Computed values

[r²SCAN] nitrogen-on-oxygen substitutional defect in amorphous indium-gallium-zinc oxide (In:Ga:Zn molar ratio of 1:3:2), oxygen site, original nearest neighbors: Ga 1.82 Å, Zn 1.99 Å, Zn 2.00 Å, Zn 2.02 Å (remark: a learned potential made the glass; not checked against measurements, and a related check on crystals missed; one site in one model): transition level above valence band (+1/-1) = 0.62 eV
[B2GP-PLYP-D3(BJ)//ωB97X-D3(BJ)] gas-phase electron-impact dissociative ionization e + P(NH₂)₃ → P(NH₂)₂⁺ + NH₂ + 2e (remark: not checked against measurements): thermochemical threshold energy at 0 K = 9.43 eV
[HSE06//r2SCAN+rVV10] rearranged variant of OH/a-Al₂O₃ after 3.6 F-for-OH substitutions per nm², removal of one surface atom as AlF3(g), simulation cell with a 1.11 nm² cross-section parallel to the surface (remark: not checked against measurements; a rebuilt layer, which a real surface needn't reach; an upper bound; one patch of a glass that a learned potential made): removal energy (at the easiest site found, with any ligands taken from the surface) = 3.96 eV
[HSE06 ΔSCF on r2SCAN geometries] amorphous InGaZnO4, O atom (neighbours Ga at 1.85 Å (which has 4 O), Zn at 1.87 Å (3 O), In at 2.27 Å (6 O), In at 2.39 Å (6 O); 3.02 Å from the defect) at an O vacancy (charge 0; the missing O was bonded to 2 Ga and 1 Zn; nearest metals Ga at 1.6 Å, Ga at 1.6 Å, Zn at 2.0 Å, Zn at 3.8 Å and In at 3.8 Å) (remark: not checked against measurements; a learned potential made the glass): core-level O 1s binding-energy shift (relative to its element's mean in the defect-free film) = 0.38 eV
[rev-vdW-DF2] reaction Mo(EtCp)2* → Mo(cyclo[C(CHCH3)CHCHCHCH])(EtCp)* + H* on Mo(110) (remark: this method puts whole depositions too far uphill): reaction energy (each species adsorbed separately) = -0.56 eV
[r2SCAN-D4//ωB97X-D3(BJ)] the gas-phase dissociative electron attachment e⁻ + PhNMe2 → Ph + NMe2⁻, parent molecule: N,N-dimethylaniline (remark: not checked against measurements): thermochemical threshold energy at 0 K = 3.25 eV
[PBE0-D3(BJ)] gaseous Mo(CO)5(PF3): Mo-C distance (centre to ligand) = 2.046 Å, Mo-P distance (centre to ligand) = 2.369 Å, intrinsic atomic orbital charge on the central Mo = 0.07 e, Bader charge on the central Mo = 1.22 e
[LAK on r2SCAN geometries] a-In–Ga–Zn–O with cation ratio In:Ga:Zn = 1:1:4, O atom (bonded to 1 Ga and 2 Zn; to 1 Ga and 3 Zn without the defect; 2.65 Å from the defect) at an O vacancy holding one H (charge -1; as H on metal; the missing O was bonded to 1 In, 1 Ga and 2 Zn; nearest metals Zn at 1.6 Å, In at 1.6 Å, Zn at 2.1 Å, Zn at 2.4 Å and Ga at 2.9 Å) (remark: such values missed their lab check; a learned potential made the glass; it may ionize in a larger cell; metals trap two of the electrons, and in HSE06 such forms are almost never as stable as charge +1): quadrupole coupling C_Q of ¹⁷O = -2.71 MHz
[r2SCAN+rVV10] Ta4 cluster adsorbed on clean GaN(101̄0), unreacted with the surface (remark: this method missed its lab check; rests on an intact structure that is metastable against reacting with the surface; the flat form isn't level): energy of the heaped or upright form less the flat-lying form = 2.05 eV
[PBE0-D3(BJ)] gas-phase reaction ZnMe2(C2H4) → ZnMe2 + C2H4 (remark: not checked against measurements; a ligand is only loosely held): bond dissociation enthalpy at 298 K = 8.2 kJ/mol, reaction entropy at 298 K and 1 bar = 94 J/(mol K)
[r²SCAN] beta-Si₃N₄, Ga incorporated on the Si sublattice (Ga_Si), charge state -1 (remark: such values missed their lab check; the frozen core may make Si's shifts 10 to 20% too large): initial-state Si 2p binding-energy shift from the perfect crystal (mean over 2 atoms 2.9 Å from the defect's centre) = -0.77 eV, initial-state Si 2p binding-energy shift from the perfect crystal (mean over 2 atoms 3.0 Å from the defect's centre) = -0.74 eV, initial-state Si 2p binding-energy shift from the perfect crystal (mean over 4 atoms 3.1 Å from the defect's centre) = -0.74 eV
[r²SCAN] SiC (F-43m), slip by 1/6[11-2] on (111), in the glide set, with 2×10²⁰ free holes per cm³ (remark: not checked against measurements): unstable stacking fault energy (relaxed only along the normal) = 2928 mJ/m², fraction of the slip at the energy's maximum (relaxed only along the normal) = 0.5, greatest restoring stress (relaxed only along the normal) = 51.84 GPa, fault energy after the whole slip (relaxed only along the normal) = 13.4 mJ/m²
[PBEsol on rescaled r2SCAN geometries] PtAl (P2₁3), free-standing 0.8 nm diameter [110] nanowire, modeled as a periodic Al₁₂Pt₁₂ cell of 24 atoms (remark: not checked against measurements): excess energy over the bulk crystal (0 K) = 0.938 eV/atom, excess energy per nominal surface area (0 K) = 2.08 J/m²
[RPBE-D3//r2SCAN+rVV10] B₂H₆ adsorbate on a bare silicon (100) substrate, p(2×2) buckled-dimer surface, coverage 0.85 per nm², reacted: 1 of its B on 1 Si, 1 of its H on 1 Si, rearranged, and in the adsorbate 1 B-H bond opened (remark: the same calculation in r2SCAN+rVV10 missed its lab check; other products may be lower): reactive adsorption energy from the gas (negative if exothermic) = -0.99 eV
[r2SCAN+rVV10] amorphous SiO2 with 4.1 Si-CH3 per nm², I atom (in HfI3; bonded to Hf; one of 3 alike) of reacted HfI4 (split into HfI3 (on O) and I (on Si)), coverage 0.69 per nm² (remark: one small patch, and a learned potential made the glass; other products may be lower): bond length I-Hf = 2.67 Å, height above the adsorbate-free surface's top heavy atom = 1.8 Å
[HSE06] monoclinic HfO₂, Ni interstitial (Niᵢ), charge +3, spin 1/2, about C1 symmetry, nucleus: Hf with 7 O at 2.02 to 2.23 Å and 1 Ni at 2.56 Å, 2.56 Å from the atom with the most spin (remark: hardly checked against measurements for such a metal; the isotropic part lacks core polarization): isotropic ¹⁷⁷Hf hyperfine coupling a = -2.88 MHz, axial ¹⁷⁷Hf hyperfine coupling b (A∥ = a + 2b) = -0.38 MHz
[rev-vdW-DF2] cyclo[C(C(CH)(CH₂))CCHC(CH₃)CHCH]* on Ru(101̄5): net Bader charge on the adsorbate = -1.17 e, work function change on adsorption (one adsorbate per 1.69 nm²) = -0.59 eV, highest harmonic wavenumber of the adsorbate = 3075 cm-1
[r2SCAN+rVV10//rev-vdW-DF2] RhF₅ (P2₁/c) (remark: not checked against measurements; open d shells are described poorly without a U): harmonic enthalpy of formation at 298 K (from solid Rh and F2 gas at 1 bar) = -1.538 eV/atom
[PBEsol] Al vacancy on Al-terminated L10 TiAl(111), unreconstructed, termination with the lowest surface energy (remark: not checked against measurements; a lower form of the defect may exist; this ideal face wouldn't be stable in equilibrium): effective formation energy (against the bulk, stoichiometric crystal at 300 °C) = -0.11 eV
[PBEsol] tetragonal (P42/nmc) ZrO2 with Mg on 3.12% of the cation sites and compensating vacancies on 1.56% of the O sites, clamped to the polar phase's (111) plane at +3% biaxial strain, in its own lowest orientation, one quasi-random Zr31MgO63 cell (remark: the same calculation in r2SCAN+rVV10 missed its lab check; the polar phase is strongly distorted; the tetragonal cell is distorted, and is tetragonal only on average): energy relative to the polar Pca21 film = -12.3 meV per formula unit
[r2SCAN+rVV10] Ca and Ti co-doped wurtzite AlN (16.7% and 16.7% of cation sites, respectively), (0001) film, equibiaxial strain -2%, one SQS realization, cell contents Al₃₂Ca₈Ti₈N₄₈: mean Born effective charge of Al (perpendicular to c) = 2.66 e, mean Born effective charge of Al (along c) = 2.76 e, mean Born effective charge of Ca (perpendicular to c) = 2.24 e, mean Born effective charge of Ca (along c) = 2.28 e, mean Born effective charge of Ti (perpendicular to c) = 3.40 e, mean Born effective charge of Ti (along c) = 3.54 e
[PBEsol] tetragonal (P42/nmc) ZrO₂ co-doped with 3.12 at.% Sc and 3.12 at.% Ta (cation basis), stress-free, Zr₃₀ScTaO₆₄ SQS supercell, one configuration (remark: not checked against measurements): mean optical permittivity = 5.59
[LC-ωPBE-D3(BJ)/SMD//B3LYP-D4] the aqueous cleavage of the Ge-O bond of Ge(OH)3-OGeH3 (a cluster model of GeO2) by acid hydrolysis with H3O⁺, 3 further explicit waters, etchant at 1 mol/L, associative path (remark: this method missed its lab check; the change with temperature is unreliable; probably too high, as the hydronium must stay beside the bond): log10 of the Eyring rate per bond in s⁻¹ (80 °C, 1 mol/L of etchant) = 2.4, log10 of the Eyring rate per bond in s⁻¹ (160 °C, 1 mol/L of etchant) = 2.2
[HSE06 on r2SCAN geometries] a-In–Ga–Zn–O with cation ratio In:Ga:Zn = 2:3:1, O atom (bonded to 2 Ga and 2 Zn at 1.87 to 2.28 Å), defect-free quenched configuration #1 (remark: such values missed their lab check; a learned potential made the glass): quadrupole coupling C_Q of ¹⁷O = 3.78 MHz
[HSE06] fluorine-on-oxygen substitutional defect in amorphous indium-gallium-zinc oxide (In:Ga:Zn molar ratio of 4:1:1), original O coordination: 1 Ga at 2.00 Å, 1 Zn at 2.07 Å, 2 In at 2.27 and 2.30 Å, electron chemical potential at the CBM, referred to half a molecule each of F₂ and O₂ (remark: a learned potential made the glass; not checked against measurements; one site in one model): formation energy (charge +1) = -1.69 eV
[optB88-vdW//rev-vdW-DF2] CHCHCHCHCHCHCCH adsorbed on the Cu (111) facet (remark: the same calculation in rev-vdW-DF2 missed its lab check): formation energy (against CH4(g) and H2(g)) = 10.72 eV
[TASK] interstitial O near the interface of SiO2 on Si(110), 0.3 Å into the Si from interface 1, bonded to 3 Si at charge +2, bonded to 2 Si at charge 0 (remark: one site in one model; its depth differs with its charge; the same calculation in HSE06 missed its lab check): effective correlation energy U (charge +1) = -1.76 eV
[r2SCAN+rVV10] ferroelectric orthorhombic (Pca2_1) HfO₂ (001) film sandwiched between short-circuited VO₂-terminated SrVO₃(001) electrodes, 8 cation planes thick, cubic perovskite SrVO3 strained to fit the film, abrupt single-domain model, polarization counted from cubic fluorite (remark: not checked against measurements; the electrode is strained by up to 7.2%; an electrode reconstructed): out-of-plane zero-field polarization of the structure in the film's middle (counted from cubic fluorite) = 61.7 μC/cm², out-of-plane strain in the film's middle (relative to the bulk at the same in-plane lattice) = -0.3 %
[PBEsol on r2SCAN+rVV10 geometries] free-standing (001) slab of polar orthorhombic (Pca21) Hf₀.₅Zr₀.₅O₂ with 8 cation layers, polar axis along c, alternating Hf and Zr planes, clean surfaces labeled by the as-cut polarization (remark: not checked against measurements; the film left that phase as it relaxed, and what it became depends on the search): excess energy per surface area (mean of both faces, relative to the crystal) = 1.629 J/m², energy relative to the bulk monoclinic (P21/c) phase = 391.9 meV per cation, vacuum level at the polarization's positive face minus that at its negative face = -0.14 eV
[PBE0-D3(BJ)//ωB97X-D3(BJ)] gas-phase ion-pair formation e⁻ + Zn(allyl)Me → ZnMe⁺ + allyl⁻ + e⁻ (remark: not checked against measurements): thermochemical threshold energy at 0 K = 9.22 eV
[ωB97M-V/C-PCM//B3LYP-D4] aqueous cleavage of the Hf-O bond of Hf(OH)3-OZr(OH)3 (a cluster model of doped or mixed HfO2) by HF with H3O⁺, 3 additional H2O treated explicitly, pre-associated etchant at 1 mol dm⁻³, initial addition of the new group to the metal as an alternative to the lowest route found (remark: this method missed its lab check; the metal has fewer neighbors than in many solids, so may react far more easily than its film; the metal may hold too few waters; ωB97M-V's barriers on metals are below measured ones; forms with a further bridge, which can be much lower, were left out): Gibbs energy barrier at 25 °C (largest rise from the reactants or any minimum reached first) = 105.7 kJ/mol
[rev-vdW-DF2] free-standing InSe monolayer with Sb at the In site (remark: its spin or shape changed in this method; such values missed their lab check): transition level above valence band (+1/0) = 0.43 eV, transition level below conduction band (+1/0) = 1.04 eV, transition level relative to the vacuum level (+1/0) = -5.73 eV